{"compound": "substrate-free Hf0.5Zr0.5O2 film 7 cation layers thick, cut parallel to the (210) plane of the antipolar Pbca crystal", "system": "indices defined for lattice constants 10.0, 5.2, 5.1 Å, hafnium and zirconium occupying alternate planes, nothing adsorbed", "method": "r²SCAN+rVV10", "remark": "not checked against measurements; the k-mesh can miss a band edge", "IP (surface with the higher vacuum level) [eV]": 5.59, "ionisation energy I measured to the lower of the slab's two vacuum levels [eV]": 5.34, "electron affinity (E_vac − EC), higher-E_vac face [eV]": 2.04, "electron affinity of the surface with the lower vacuum level [eV]": 1.79, "calculated band gap (counting any surface states) [eV]": 3.5}
{"compound": "freestanding (111)-oriented film of R3-phase HfO2 (4 cation layers thick)", "system": "5.1 × 5.1 × 5.1 Å cell setting, bare surfaces identified by the as-cleaved polarization direction", "method": "r²SCAN+rVV10", "remark": "not checked against measurements; the film left that phase as it relaxed, and what it became depends on the search; the k-mesh can miss a band edge", "ionisation potential at the positive polar surface [eV]": 5.49, "IP on the negative side of the polarization [eV]": 7.29, "electron affinity E_vac − EC on the side with positive bound polarization charge [eV]": 2.13, "electron affinity (EA) on the face with negative polarisation charge [eV]": 3.94, "calculated band gap (counting any surface states) [eV]": 3.4}
{"compound": "a free-standing (010) film of 7 cation layers cut from monoclinic (P21/c) ZrO2", "system": "bare", "method": "one-shot HSE06 on r²SCAN+rVV10 orbitals and geometries", "remark": "not checked against measurements; the k-mesh can miss a band edge", "ionization energy averaged over both surfaces [eV]": 8.90, "electron affinity averaged over both surfaces [eV]": 3.72, "calculated band gap (counting any surface states) [eV]": 5.2}
{"compound": "unsupported ultrathin film of rutile-phase TiO2 (P42/mnm) consisting of 4 cation planes parallel to (110)", "system": "biaxial strain ε = +2%, bare surfaces", "method": "r²SCAN+rVV10", "remark": "not checked against measurements; the k-mesh can miss a band edge", "ionization energy averaged over both surfaces [eV]": 7.59, "electron affinity averaged over both surfaces [eV]": 4.96, "calculated band gap (counting any surface states) [eV]": 2.6}